DFT results

## monoclinic BiEuO6Ra2 in C2/m, monoclinic
DFT-r2SCAN results
largest sphere-integrated spin magnetic moment: 5.91 μ_B

## triclinic CrGeOS in P1, triclinic
DFT-r2SCAN results
largest sphere-integrated spin magnetic moment: 2.90 μ_B

## Li3Bi3NpS8 in R-3m
DFT-r2SCAN results
largest sphere-integrated spin magnetic moment: 2.93 μ_B

## monoclinic CaPaSe4Tl2 in P2/m, monoclinic
r²SCAN+rVV10 results
largest sphere-integrated spin magnetic moment: 0.98 μ_B

## thiospinel FeRh2S4
DFT-r2SCAN results
largest sphere-integrated spin magnetic moment: 3.11 μ_B